First-principles data

We ran MACE-MPA-0 (machine-learned potential) on tetragonal CsHI₂ in I4/mcm, #140 and found that its elastic constant C44 is 4.74 GPa, its Poisson's ratio (Hill average) is 0.259, its longitudinal speed of sound in a polycrystal is 2.088 km/s, its transverse speed of sound in a polycrystal is 1.191 km/s and its elastic Debye temperature is 111.4 K.
When tetragonal IrTaNb₂ in P4₂/mmc, #131 is calculated with PET-MAD-S 1.6 (machine-learned potential), the elastic constant C44 is 63.04 GPa, the Poisson's ratio (Hill average) is 0.312, the longitudinal speed of sound in a polycrystal is 4.545 km/s, the transverse speed of sound in a polycrystal is 2.374 km/s and the elastic Debye temperature is 307.6 K.
We ran PET-OMAD-S (machine-learned potential) on tetragonal AlWMo₂ in P4/mmm, #123 and found that its elastic constant C44 is 88.99 GPa, its Poisson's ratio (Hill average) is 0.357, its longitudinal speed of sound in a polycrystal is 5.323 km/s, its transverse speed of sound in a polycrystal is 2.511 km/s and its elastic Debye temperature is 339.8 K.
We ran PET-OMat-S (machine-learned potential) on KPbIrH6 in P3m1 (remark: doubtful: it relaxed to a cell whose proportions differ from the given one's by over 8%) and found that its elastic constant C44 is 3.54 GPa, its Poisson's ratio (Hill average) is 0.287, its longitudinal speed of sound in a polycrystal is 2.004 km/s, its transverse speed of sound in a polycrystal is 1.095 km/s and its elastic Debye temperature is 147.0 K.